Computed values

GeO4Ti [I-4, #82], +0.75% biaxial strain in the (001) plane / HSE06+BSE / lowest direct exciton binding energy 2.213 eV / lowest dipole-allowed exciton energy 4.363 eV / RI at 589 nm (incl. excitons) 1.731
LaMo2Si2C [P4/mmm] / PBEsol / average DOS within approximately ±0.2 eV of the Fermi level 0.487 states/eV per atom
CrFe2NZn [P4/mmm, #123] / PBEsol / mean atomic volume 10.3 Å^3/atom
Hg3Te7Zn4 [R3m, #160], -1.5% biaxial strain in the (0001) plane / MACE-MPA-0 (machine-learned potential) / mean atomic volume 32.1 Å^3/atom
Al5InP6 [C222, #21], -0.75% biaxial strain in the (001) plane / r2SCAN / distance from P to its farthest first-shell neighbor 2.519 Å / strain component in the direction normal to (001) 0.751 %
Ni4PdAl3 [P4/mmm] / r2SCAN / mean atomic volume 12.0 Å^3/atom
Fe5Ir [Amm2, #38] / LDA (remark: doubtful: it includes the strain energy of another functional's geometry) / enthalpy of formation -0.13 eV per atom
BiIn2IrO8 [Cmmm, #65], -1.6% biaxial strain in the (001) plane / BEEF-vdW / net magnetization 0.15 μB/atom
CCe2N2O2 [P-3m1, #164], on the lattice of Sm2CN2O2 / PBEsol / net magnetization 0.29 μB/atom
C3H6N8O6 [P-1] / rVV10 (remark: without LO-TO splitting) / highest Γ-point phonon frequency 3484 1/cm
Sb4SeS [P-3m1], on the lattice of Bi4SeS / r²SCAN+rVV10 / avg. NN distance r_NN 2.868 Å / average Sb-site bond length (first coordination sphere) 3.041 Å
Cd4Pd2Y3 [C2/m, #12] / r2SCAN / mean atomic volume 22.9 Å^3/atom
Mg3O8P2 [Cmce, #64], on the lattice of Mg3V2O8 / HSE06 / computed minimum direct band gap 6.280 eV
CaCu4EuMg4 [P-1, #2] / HSE06 / net magnetization 0.72 μB/atom
Te [Pm-3m, #221] / MACE-MPA-0 (machine-learned potential) / bulk elastic modulus 42 GPa; vs measured: Te (P3121): bulk modulus 23 GPa (298 K)
Co3NiRu [Imm2, #44] / MACE-MPA-0 (machine-learned potential) / mean atomic volume 11.7 Å^3/atom